| Formula | System | Theory | Remark | Ionization energy [eV] |
|---|---|---|---|---|
| CdI2 | sheet | GGA-PBE | - | 6.42 |
| SnPtSe4 | sheet, -1.2% uniaxial strain in its plane, at right angles to a shortest lattice vector | r²SCAN | - | 5.83 |
| WSe2 | sheet, +1% biaxial strain in its plane | rSCAN | - | 5.43 |
| ordered In0.5Ga0.5Se | nanosheet | PW91 | - | 5.93 |
| BO2N | nanosheet, uniaxial ΔL/L_0 = -1% along the in-plane direction orthogonal to a shortest lattice vector | GGA-PBEsol | doubtful | 7.52 |
| AlB3N2P2 | nanosheet | SCAN | - | 5.49 |
| AlNbAs2I2 | nanosheet | PBE+SOC | doubtful | 5.42 |
| VCrCl6 | sheet, +1% uniaxial strain in its plane, at right angles to a shortest lattice vector | GGA-PBE | - | 5.88 |
| Ga6Te3Se2S | nanosheet, uniaxial Δa/a_0 = +3%, with a the shortest lattice vector | PBE0 | doubtful | 6.36 |
| PbCl2 | sheet, +1% uniaxial strain along a shortest lattice vector, other dimensions held | RPBE | - | 7.36 |
| ZrSnS4 | nanosheet, strained +1% along both in-plane axes | GGA-PBEsol | - | 6.64 |
| BiSb5Se9 | nanosheet, uniaxial ΔL/L_0 = +1.6% along the in-plane direction orthogonal to a shortest lattice vector | HSE06@PBE | doubtful: the k-points may have missed a band edge, or a crossing of bands | 5.71 |